First-principles data

NaSb(PO₄)₂ [C2/m] was studied in r2SCAN, of the electrons alone, at long wavelengths, where its birefringence equals 0.076 and its refractive index equals 1.665.